Formula; Space group; Case; measured; Functional; Remark; Result
cubic Ag3Sb (silver antimonide); #221; -; -; DFT (PBE); -; bulk modulus 80 GPa
InAl2P2As; P3m1; (11-20) surface, 6.0 Å film; -; DFT (LDA); -; calculated band gap 0.48 eV
Na2SrCdSb2; Pmc21; neutral Sb vacancy (next to 2 Cd, 6 Na and 1 Sr), 24-atom cell, from the pure elements; -; r2SCAN+rVV10; doubtful: it includes the strain energy of another functional's geometry; defect formation energy 2.40 eV
trigonal HfZrTiN3 (hafnium zirconium titanium nitride); #156; neutral missing Ti atom, 24-atom cell, from the pure elements; -; DFT (r2SCAN); -; defect formation energy 2.89 eV
monoclinic ZrCl4 (zirconium chloride); #13; -; -; PBE+D3(BJ); doubtful; hole mass (harmonic mean over directions) 1.812 m_e
L10 FeNi(110) slab; #123; 7.1 Å film; -; DFT (PBEsol); doubtful; spin polarisation near the Fermi level -71.27 %
rhombohedral CHf3N3Ti; #160; substitutional B on the N site (site 1 of 3), 16.7% B; -; LAK; -; density of states within about 0.4 eV of the Fermi level 0.282 states/eV per atom
TiSi; Cmmm; (100) surface, 3.6 Å film; -; RPBE; -; density of states within about 0.2 eV of the Fermi level 1.120 states/eV per atom
hexagonal Hf3S3Sb2(10-11) slab; #189; 10.0 Å film; -; DFT (PBEsol); -; surface energy 0.62 J/m²
trigonal NiS (nickel sulfide); #164; substitutional Se on the S site, 1 in 18; -; DFT (PBE); -; "lattice constant a 3.464 Å; lattice constant c 5.195 Å; mean distance from the doped site to its 6 nearest neighbours 2.477 Å; change in volume per atom 0.884 %"
trigonal Hg3S2Te(11-20) slab; #156; 6.6 Å film; -; PBE+D3(BJ); -; calculated smallest direct gap 0.829 eV
stishovite (O2Si); -; (100) slab, 6.3 Å film; O2Si (amorphous): electron affinity = 0.9 eV (298 K); DFT (LDA); -; electron affinity 4.52 eV
hexagonal ZrTaB4 (zirconium tantalum boride); #191; substitutional Hf on the Zr site, 1 in 4; -; DFT (PBE); -; density of states within about 0.4 eV of the Fermi level 0.231 states/eV per atom
orthorhombic Ta-W compound TaW2(100) slab; #69; 4.8 Å film; -; EAM (force field); -; surface energy 2.75 J/m²
C15 Cr2Nb; -; neutral missing Cr atom, 24-atom cell; -; DFT (PBEsol); -; "mean outward shift of the defect site's first shell of neighbours -0.074 Å; largest shift of a host atom 0.074 Å"
D019 MoRh3; P63/mmc; neutral Mo vacancy, 24-atom cell, Mo-rich; -; DFT (PBE); -; defect formation energy 2.43 eV